Calculated properties

compound  system  method  interatomic distance from palladium to the oxygen atom of the leaving ligand in the reactant [angstrom]  interatomic distance from palladium to the nitrogen atom of the leaving ligand in the reactant [angstrom]  total Wiberg-Mayer bond index to the leaving ligand  Q_Bader(L), L = leaving ligand, reactant geometry [e]  electronic dissociation energy to unrelaxed fragments [kJ mol⁻¹]
gas-phase reaction Pd(dmamp)2 → Pd(dmamp) + dmamp  dmamp: 1-dimethylamino-2-methyl-2-propoxo  PBE0-D3(BJ)  1.983  2.053  0.84  -0.40  450